First-principles data

formula  case  functional  remark  transition level above valence band of bixbyite In2O3 (0/-1) [eV]  transition level above valence band of bixbyite In2O3 (-1/-2) [eV]
interstitial O atom close to the interface of a-Al2O3 with bixbyite-type In2O3(001)  0.4 Å deep in the a-Al2O3 layer measured from interface 2, with bonds to 2 Al and 1 In when charged +2, and to 4 Al when charged -2  TASK  one site in one model; a metastable level in HSE06; the defect moves or rebonds away from this site; its depth differs with its charge; the same calculation in HSE06 missed its lab check  1.66  1.61